First-principles data

| Crystal | Space group | Functional | Total magnetic moment per atom [Bohr magnetons per atom] |
|---|---|---|---|
| KTl4CuS3 | Cm | r2SCAN+rVV10 | 0.00 |
| Be2(BO3)Br | R3 | r2SCAN+rVV10 | 0.00 |
| Li5SbSe4 | Immm, orthorhombic | r2SCANh | 0.00 |
| SrCo3(P2O7)2 | P21/c, monoclinic | r2SCAN+U | 0.00 |